DFT results

A sulfur-on-nitrogen substitution adjacent to an iron-on-gallium substitution (S(N)–Fe(Ga)) in GaN (gallium mononitride) (charge 0, Cs symmetry, atom: the defect's S, with 3 Ga and 1 Fe as neighbours) was studied in r²SCAN, where its largest eigenvalue of the on-site force-constant matrix (all other atoms held fixed) equals 17.4 eV/Å², its on-site IFC (intermediate axis, other atoms fixed) equals 16.6 eV/Å² and its minimum principal value of the onsite force-constant tensor Φii (all other atoms clamped) equals 15.4 eV/Å².